* orthorhombic Ga5N4Sb (Imm2, No. 44): HSE06 heat of formation -0.21 eV/atom
* tetragonal Ag2CuSnS4 (I-4, No. 82): r²SCAN heat of formation -0.33 eV/atom
* orthorhombic ZrTa5 (Cmmm, No. 65): HSE06 (remark: doubtful: it includes the strain energy of another functional's geometry) heat of formation 0.09 eV/atom
* tetragonal HfZr3Au2 (P4mm, No. 99): PBEsol heat of formation -0.44 eV/atom
* tetragonal ZnTi (P4/nmm, No. 129): PBEsol heat of formation -0.17 eV/atom
* CdNSe3 (R-3): mBEEF (remark: doubtful: it includes the strain energy of another functional's geometry) heat of formation 0.27 eV/atom
* monoclinic LiSeO3F (C2/m, No. 12): LDA (remark: doubtful: it includes the strain energy of another functional's geometry) heat of formation -1.45 eV/atom
* orthorhombic Ca3Cu2 (Immm, No. 71): PBEsol heat of formation -0.03 eV/atom
* trigonal RbKPdC2 (P3m1, No. 156): LDA heat of formation 0.07 eV/atom
* Ir3SnPb2 (R32): AM05 heat of formation 0.15 eV/atom
* orthorhombic CaZnGa2Si (Imm2, No. 44): HSE06 (remark: doubtful: it includes the strain energy of another functional's geometry) heat of formation -0.30 eV/atom
* trigonal HgCd5S3Se3 (P3m1, No. 156): PBEsol heat of formation -0.52 eV/atom
* trigonal Mg2SnO4 (magnesium orthostannate) (P-3m1, No. 164): SevenNet-l3i5 (machine-learned potential) heat of formation -2.07 eV/atom
* Ba2InO3Br (P4/nmm): PBEsol+D3(BJ) (remark: doubtful: it includes the strain energy of another functional's geometry) heat of formation -2.54 eV/atom
* tetragonal KAlSiO4 (I-4, No. 82): r²SCAN heat of formation -3.05 eV/atom [experimental value: K2Al2Si2O8 (phase not stated): formation enthalpy -4217.1 kJ/mol (298 K)]
* Rb2NbSeBr5 (I4mm): r²SCAN+D3(BJ)-ATM heat of formation -1.62 eV/atom
* monoclinic Cs3RbCu2P2 (Pm, No. 6): PBEsol+D3(BJ) heat of formation -0.36 eV/atom
* Sr2ScNbO6 (Fm-3m): BEEF-vdW heat of formation -3.21 eV/atom
* cubic AuCu4Sb (F-43m, No. 216): PBEsol heat of formation 0.04 eV/atom
* monoclinic CdZn2HgSe3Te (Cm, No. 8): r²SCAN heat of formation -0.58 eV/atom
* tetragonal Al2Sc2Zr (I4/mmm, No. 139): TM heat of formation -0.17 eV/atom
* tetragonal SrZn2GaSi (I4mm, No. 107): WC (remark: doubtful: it includes the strain energy of another functional's geometry) heat of formation -0.37 eV/atom
* Ba2AuBi (Fm-3m): LDA heat of formation -0.88 eV/atom
* hexagonal NbTe (niobium monotelluride) (P-6m2, No. 187): MS2 heat of formation -0.26 eV/atom
* WVMo2S8 (P-6m2): rVV10 heat of formation -0.96 eV/atom
* YPt2NiB (P4/mmm): BLYP heat of formation -0.70 eV/atom
* hexagonal MgLuZn (P-62m, No. 189): PET-OMat-S (machine-learned potential) heat of formation -0.24 eV/atom
* trigonal MgLaPd2Ge2 (P-3m1, No. 164): r²SCAN heat of formation -0.82 eV/atom
* Cu2Ge (Fm-3m): PET-MAD-S 1.6 (machine-learned potential) heat of formation 0.15 eV/atom
* cubic Ca2Ir (Fm-3m, No. 225): PET-OMAD-S (machine-learned potential) heat of formation -0.13 eV/atom
* Ca2ZnAuN (P4/mmm): LDA heat of formation -0.73 eV/atom
* triclinic NbOIBr (P1, No. 1): LDA (remark: doubtful) heat of formation -1.76 eV/atom